Calculated properties

Formula & Space group & System & Method & Remark & Result \\
\hline
MoSi2 & No. 139 & freestanding 1.13 nm thick membrane with (110) surface orientation, made, d = 5 ML, current parallel to [1-1-1], T = 300 K & PBEsol on rescaled r2SCAN geometries & not checked against measurements & Sharvin conductance per unit width with EF shifted by -0.2 eV 5.90 G₀/nm; Sharvin conductance per unit width with EF shifted by -0.1 eV 5.69 G₀/nm; Sharvin conductance per unit width with EF shifted by +0.1 eV 5.95 G₀/nm; Sharvin conductance per unit width with EF shifted by +0.2 eV 6.42 G₀/nm \\
Al & No. 225 & freestanding 0.69 nm thick membrane with (111) surface orientation, made, slab of 3 atomic layers, ordered N adlayer (7.3 atoms/nm²) on the top surface, 300 K, transport along [10-1] & PBEsol on rescaled r2SCAN geometries & not checked against measurements & G_ball/W 7.65 G₀/nm; area-specific ballistic conductance G_bal/A 0.852 ×10¹⁵ S/m²; conductance per unit cross section relative to bulk in the ballistic limit 0.585; σ/σ_bulk (same constant τ) 0.374; ballistic conductance ratio G/G_clean (same crystallographic direction) 0.692 \\
Pt & Fm-3m & free-standing 4.98 nm thick (111) film, 22 atomic layers, 300 K, current along [10-1] & PBEsol + non-self-consistent spin-orbit coupling & not checked against measurements & Sharvin conductance per unit width with EF shifted by -0.2 eV 107 G₀/nm; Sharvin conductance per unit width with EF shifted by -0.1 eV 109 G₀/nm; Sharvin conductance per unit width with EF shifted by +0.1 eV 86.7 G₀/nm; Sharvin conductance per unit width with EF shifted by +0.2 eV 78.1 G₀/nm \\
MoP & No. 187 & freestanding 3.02 nm thick membrane with (0001) surface orientation, made, conduction along [11-20] at 300 K, 19 layers of atoms, each face ending in molybdenum & PBEsol on rescaled r2SCAN geometries & not checked against measurements & G_ball/W 24.0 G₀/nm; area-specific ballistic conductance G_bal/A 0.621 ×10¹⁵ S/m²; conductance per unit cross section relative to bulk in the ballistic limit 0.989; σ/σ_bulk (same constant τ) 0.698 \\
Ru & No. 194 & freestanding 1.76 nm thick membrane with (11-20) surface orientation, made, d = 13 ML, current parallel to [0001], T = 300 K & r2SCAN & not checked against measurements; magnetic here, unlike the bulk, perhaps spuriously; functionals differ widely on its moments & G_ball/W 24.6 G₀/nm; area-specific ballistic conductance G_bal/A 1.08 ×10¹⁵ S/m²; conductance per unit cross section relative to bulk in the ballistic limit 0.644; σ/σ_bulk (same constant τ) 0.414; majority-spin fraction of the ballistic conductance 49 % \\
IrAl & No. 221 & freestanding 1.82 nm thick membrane with (111) surface orientation, made, conduction along [1-21] at 300 K, 21 layers of atoms, each face ending in aluminum & PBEsol on rescaled r2SCAN geometries & not checked against measurements & G_ball/W 9.04 G₀/nm; area-specific ballistic conductance G_bal/A 0.386 ×10¹⁵ S/m²; conductance per unit cross section relative to bulk in the ballistic limit 1.19; σ/σ_bulk (same constant τ) 0.955 \\
CuAl2 & No. 140 & freestanding 1.12 nm thick membrane with (101) surface orientation, made, 18 atomic planes, Al termination top and bottom, bulk-truncated d12(Al–Cu) = 0.34 Å, 300 K, I ∥ [010] & RPBE on rescaled r2SCAN geometries & not checked against measurements; partly reconstructed from the ideal cut & G_ball/W 8.96 G₀/nm; area-specific ballistic conductance G_bal/A 0.606 ×10¹⁵ S/m²; conductance per unit cross section relative to bulk in the ballistic limit 0.643; σ/σ_bulk (same constant τ) 0.408 \\
RuAl & Pm-3m & free-standing 0.63 nm thick (110) film, 3 atomic layers, with 7.9 H atoms/nm² adsorbed in an ordered layer on the top face, 300 K, current along [1-10] & r2SCAN & not checked against measurements; magnetic here, unlike the bulk, perhaps spuriously; functionals differ widely on its moments & G_ball/W 5.63 G₀/nm; area-specific ballistic conductance G_bal/A 0.689 ×10¹⁵ S/m²; conductance per unit cross section relative to bulk in the ballistic limit 0.506; σ/σ_bulk (same constant τ) 0.442; majority-spin fraction of the ballistic conductance 51 %; ballistic conductance ratio G/G_clean (same crystallographic direction) 0.803 \\
Os & No. 194 & freestanding 1.1 nm thick membrane with (11-20) surface orientation, made, d = 8 ML, current parallel to [1-100], T = 300 K & PBEsol on rescaled r2SCAN geometries & not checked against measurements; the relaxation wasn't fully converged; functionals differ widely on its moments & G_ball/W 10.4 G₀/nm; area-specific ballistic conductance G_bal/A 0.736 ×10¹⁵ S/m²; conductance per unit cross section relative to bulk in the ballistic limit 0.648; σ/σ_bulk (same constant τ) 0.213 \\
TiN & No. 225 & freestanding 1.83 nm thick membrane with (111) surface orientation, made, conduction along [1-21] at 300 K, 15 layers of atoms, each face ending in titanium & PBEsol on rescaled r2SCAN geometries & not checked against measurements & Sharvin conductance per unit width with EF shifted by -0.2 eV 15.2 G₀/nm; Sharvin conductance per unit width with EF shifted by -0.1 eV 14.8 G₀/nm; Sharvin conductance per unit width with EF shifted by +0.1 eV 16.0 G₀/nm; Sharvin conductance per unit width with EF shifted by +0.2 eV 16.2 G₀/nm \\
Ta & No. 229 & freestanding 0.7 nm thick membrane with (110) surface orientation, made, d = 3 ML, current parallel to [001], T = 300 K & RPBE on rescaled r2SCAN geometries & not checked against measurements & G_ball/W 16.6 G₀/nm; area-specific ballistic conductance G_bal/A 1.81 ×10¹⁵ S/m²; conductance per unit cross section relative to bulk in the ballistic limit 1.04; σ/σ_bulk (same constant τ) 0.990 \\
RhAl & No. 221 & freestanding 0.63 nm thick membrane with (110) surface orientation, made, d = 3 ML, current parallel to [001], T = 300 K & PBEsol + non-self-consistent spin-orbit coupling on rescaled r2SCAN geometries & not checked against measurements & Sharvin conductance per unit width with EF shifted by -0.2 eV 6.03 G₀/nm; Sharvin conductance per unit width with EF shifted by -0.1 eV 6.70 G₀/nm; Sharvin conductance per unit width with EF shifted by +0.1 eV 6.96 G₀/nm; Sharvin conductance per unit width with EF shifted by +0.2 eV 7.20 G₀/nm \\
CoAl & Pm-3m & free-standing 0.8 nm thick (110) film, 4 atomic layers, with 8.9 F atoms/nm² adsorbed in an ordered layer on the top face, 300 K, current along [1-10] & RPBE on rescaled PBEsol geometries & not checked against measurements & Sharvin conductance per unit width with EF shifted by -0.2 eV 5.59 G₀/nm; Sharvin conductance per unit width with EF shifted by -0.1 eV 5.11 G₀/nm; Sharvin conductance per unit width with EF shifted by +0.1 eV 3.53 G₀/nm; Sharvin conductance per unit width with EF shifted by +0.2 eV 2.96 G₀/nm \\
Ir & No. 225 & freestanding 0.68 nm thick membrane with (110) surface orientation, made, slab of 5 atomic layers, ordered N adlayer (9.5 atoms/nm²) on the top surface, 300 K, transport along [1-10] & PBEsol on rescaled r2SCAN geometries & not checked against measurements & G_ball/W 11.3 G₀/nm; area-specific ballistic conductance G_bal/A 1.29 ×10¹⁵ S/m²; conductance per unit cross section relative to bulk in the ballistic limit 0.631; σ/σ_bulk (same constant τ) 0.417 \\
RuSi & No. 221 & freestanding 1.24 nm thick membrane with (110) surface orientation, made, d = 6 ML, current parallel to [1-10], T = 300 K & PBEsol on rescaled r2SCAN geometries & not checked against measurements & Sharvin conductance per unit width with EF shifted by -0.2 eV 9.40 G₀/nm; Sharvin conductance per unit width with EF shifted by -0.1 eV 8.56 G₀/nm; Sharvin conductance per unit width with EF shifted by +0.1 eV 7.21 G₀/nm; Sharvin conductance per unit width with EF shifted by +0.2 eV 6.67 G₀/nm \\
Au & No. 225 & freestanding 1.43 nm thick membrane with (111) surface orientation, made, d = 6 ML, current parallel to [10-1], T = 300 K & r2SCAN & not checked against measurements & Sharvin conductance per unit width with EF shifted by -0.2 eV 16.5 G₀/nm; Sharvin conductance per unit width with EF shifted by -0.1 eV 16.8 G₀/nm; Sharvin conductance per unit width with EF shifted by +0.1 eV 16.9 G₀/nm; Sharvin conductance per unit width with EF shifted by +0.2 eV 17.1 G₀/nm \\
CoSi2 & Fm-3m & free-standing 0.71 nm thick (100) film, 5 atomic layers, both faces Si-terminated, with 7.1 Cl atoms/nm² adsorbed in an ordered layer on the top face, 300 K, current along [001] & PBEsol on rescaled r2SCAN geometries & not checked against measurements & G_ball/W 6.90 G₀/nm; area-specific ballistic conductance G_bal/A 0.755 ×10¹⁵ S/m²; conductance per unit cross section relative to bulk in the ballistic limit 0.937; σ/σ_bulk (same constant τ) 0.676; ballistic conductance ratio G/G_clean (same crystallographic direction) 0.924 \\
Cu & Fm-3m & free-standing 0.51 nm thick (110) film, 4 atomic layers, 300 K, current along [1-10] & r2SCAN & not checked against measurements & Sharvin conductance per unit width with EF shifted by -0.2 eV 8.41 G₀/nm; Sharvin conductance per unit width with EF shifted by -0.1 eV 8.70 G₀/nm; Sharvin conductance per unit width with EF shifted by +0.1 eV 9.15 G₀/nm; Sharvin conductance per unit width with EF shifted by +0.2 eV 9.39 G₀/nm \\
TiAl & No. 123 & freestanding 3.05 nm thick membrane with (001) surface orientation, made, indices of the four-atom cell, 15 atomic layers, both faces Al-terminated, 300 K, current along [100] & r2SCAN & not checked against measurements & Sharvin conductance per unit width with EF shifted by -0.2 eV 30.5 G₀/nm; Sharvin conductance per unit width with EF shifted by -0.1 eV 29.6 G₀/nm; Sharvin conductance per unit width with EF shifted by +0.1 eV 26.1 G₀/nm; Sharvin conductance per unit width with EF shifted by +0.2 eV 24.8 G₀/nm \\
TaN & No. 187 & freestanding 1.88 nm thick membrane with (0001) surface orientation, made, conduction along [11-20] at 300 K, 13 layers of atoms, each face ending in tantalum & PBEsol on rescaled r2SCAN geometries & not checked against measurements; functionals differ widely on its moments & G_ball/W 8.82 G₀/nm; area-specific ballistic conductance G_bal/A 0.366 ×10¹⁵ S/m²; conductance per unit cross section relative to bulk in the ballistic limit 7.89; σ/σ_bulk (same constant τ) 7.28 \\
Al3Sc & Pm-3m & free-standing 1.89 nm thick (111) film, 8 atomic layers, with 3.5 O atoms/nm² adsorbed in an ordered layer on the top face, 300 K, current along [10-1] & PBEsol on rescaled r2SCAN geometries & not checked against measurements & Sharvin conductance per unit width with EF shifted by -0.2 eV 9.95 G₀/nm; Sharvin conductance per unit width with EF shifted by -0.1 eV 8.41 G₀/nm; Sharvin conductance per unit width with EF shifted by +0.1 eV 7.97 G₀/nm; Sharvin conductance per unit width with EF shifted by +0.2 eV 9.16 G₀/nm \\
Mo & No. 229 & freestanding 1.78 nm thick membrane with (110) surface orientation, made, slab of 8 atomic layers, ordered N adlayer (7.1 atoms/nm²) on the top surface, 300 K, transport along [001] & r2SCAN & not checked against measurements & G_ball/W 20.2 G₀/nm; area-specific ballistic conductance G_bal/A 0.877 ×10¹⁵ S/m²; conductance per unit cross section relative to bulk in the ballistic limit 0.712; σ/σ_bulk (same constant τ) 0.545; ballistic conductance ratio G/G_clean (same crystallographic direction) 0.654 \\
NbAs & I41md & free-standing 0.59 nm thick (001) film, 4 atomic layers, unlike faces with the top one Nb-terminated, with 8.3 F atoms/nm² adsorbed in an ordered layer on the top face, 300 K, current along the more conductive in-plane <100> axis & PBEsol on rescaled r2SCAN geometries & not checked against measurements; functionals differ widely on its moments & G_ball/W 5.68 G₀/nm; area-specific ballistic conductance G_bal/A 0.753 ×10¹⁵ S/m²; conductance per unit cross section relative to bulk in the ballistic limit 13.9; σ/σ_bulk (same constant τ) 10.6; ballistic conductance ratio G/G_clean (same crystallographic direction) 1.42 \\
TiSi2 & No. 70 & freestanding 1.24 nm thick membrane with (010) surface orientation, made, a < b < c, 18 atomic layers thick, both surfaces Si-terminated, cut 0.72 Å above the next Ti plane, T = 300 K, transport along [10-1] & RPBE on rescaled r2SCAN geometries & not checked against measurements & G_ball/W 7.35 G₀/nm; area-specific ballistic conductance G_bal/A 0.456 ×10¹⁵ S/m²; conductance per unit cross section relative to bulk in the ballistic limit 0.793; σ/σ_bulk (same constant τ) 0.570 \\